MACE-MPA-0 (machine-learned potential) gives a neutral vacancy on the sulfur sublattice (site 1 of 5) in trigonal Cu6SeS5 [P3m1] (36-atom supercell, elemental reference states) a formation energy of 1.3 eV. DFT (r2SCAN) gives a neutral silicon-on-germanium antisite defect in cubic Mg8SiGe3 [Pm-3m] (24-atom supercell, elemental reference states) a formation energy of 0.4 eV. DFT (PBEsol) predicts that a neutral ruthenium-on-antimony antisite defect (next to 1 Co, 3 Ru and 6 Si) in rhombohedral RuCoSi2Sb2 [R3m] (24-atom supercell, elemental reference states) has a formation energy of 0.4 eV. MACE-MPA-0 (machine-learned potential) predicts that a neutral vacancy on the antimony sublattice (next to 6 Te) in a sheet of Sb2SeTe2 (35-atom supercell, elemental reference states) has a formation energy of 1.0 eV. DFT (PBEsol) predicts that neutral oxygen in an interstitial position in trigonal CV2 [P-3m1] (supercell of 27 atoms, under vanadium-rich conditions) (remark: doubtful) has a formation energy of -3.3 eV. r2SCAN+D3(BJ) predicts that a neutral vacancy on the cadmium sublattice (site 1 of 2) in trigonal MgCdZnO3 [P3m1] (36-atom supercell, elemental reference states) (remark: doubtful: it includes the strain energy of another functional's geometry) has a formation energy of 5.7 eV. PET-OMat-S (machine-learned potential) predicts that a neutral vacancy on the sulfur sublattice (site 3 of 3) in trigonal HfMoS3Te [P3m1] (24-atom supercell, elemental reference states) (remark: doubtful: it includes the strain energy of another functional's geometry) has a formation energy of 3.2 eV. DFT (PBE) gives a neutral vacancy on the barium sublattice (site 1 of 3) in tetragonal Ba3ZrSnO7 [I4mm] (24-atom supercell, elemental reference states) a formation energy of 8.0 eV. DFT (PBEsol) gives a neutral vacancy on the tantalum sublattice in cubic CaTaFe4 [F-43m] (24-atom supercell, elemental reference states) a formation energy of 1.6 eV. optB88-vdW predicts that a neutral vacancy on the antimony sublattice (site 1 of 2) in trigonal Ga3AsSb2 [P3m1] (24-atom supercell, elemental reference states) (remark: doubtful: it includes the strain energy of another functional's geometry) has a formation energy of 2.2 eV. rev-vdW-DF2 predicts that a neutral vacancy on the selenium sublattice in hexagonal WMoS2Se2 [P-6m2] (24-atom supercell, elemental reference states) has a formation energy of 2.7 eV. r2SCAN+D3(BJ) gives neutral hydrogen in an interstitial position in vacancy-ordered double perovskite cesium hexachlorostannate(IV) (36-atom supercell, elemental reference states) (remark: doubtful: it includes the strain energy of another functional's geometry) a formation energy of 1.4 eV. DFT (PBE) predicts that neutral oxygen in an interstitial position in trigonal Mo3CrN4 [P-3m1] (32-atom supercell, elemental reference states) (remark: doubtful) has a formation energy of 1.5 eV. PET-OMAD-S (machine-learned potential) predicts that a neutral calcium-on-zinc antisite defect in tetragonal CaZnBiF [P4/nmm] (32-atom supercell, elemental reference states) has a formation energy of -1.0 eV. revTPSS gives neutral lithium in an interstitial position in monoclinic GaAlSb2 [Pm] (24-atom supercell, elemental reference states) (remark: doubtful: it includes the strain energy of another functional's geometry) a formation energy of 0.0 eV. PET-MAD-S 1.6+D3(BJ) (machine-learned potential) gives a neutral Te vacancy (next to 3 Sb) in BiSbTe3 [R3m] (35-atom cell, from the pure elements) a formation energy of 1.6 eV. PET-OMat-S (machine-learned potential) predicts that a neutral molybdenum-on-iron antisite defect (10-fold site) in tetragonal Mo3Fe3Al2C2 [P-4m2] (30-atom supercell, elemental reference states) has a formation energy of 0.5 eV. DFT (PBE) predicts that a neutral In-on-Al antisite (site 1 of 3) in In2Al3Sb5 [P1] (30-atom cell, from the pure elements) (remark: doubtful) has a formation energy of 0.1 eV. DFT (PBEsol) predicts that a neutral vacancy on the oxygen sublattice (site 4 of 5) in monoclinic TaNbO5 [Pm] (28-atom supercell, elemental reference states) has a formation energy of 5.8 eV. LAK gives neutral oxygen in an interstitial position in monoclinic WMoTeSe3 [Cm] (24-atom supercell, elemental reference states) (remark: doubtful: it includes the strain energy of another functional's geometry) a formation energy of 0.7 eV. DFT (r2SCAN) predicts that a neutral cadmium-on-strontium antisite defect in orthorhombic Na2SrCdSb2 [Pmc21] (24-atom supercell, elemental reference states) has a formation energy of 2.7 eV. MACE-MPA-0 (machine-learned potential) predicts that a neutral native silver interstitial in 4H-metallic silver [P63/mmc] (36-atom supercell, elemental reference states) has a formation energy of 3.3 eV. DFT (PBE) predicts that a neutral vacancy on the platinum sublattice in tetragonal FePt2Hg [P4/mmm] (32-atom supercell, elemental reference states) has a formation energy of 1.4 eV. DFT (PBEsol) predicts that a neutral O interstitial in rutile SnO2 [P42/mnm] (24-atom cell, Sn-rich) has a formation energy of 4.9 eV.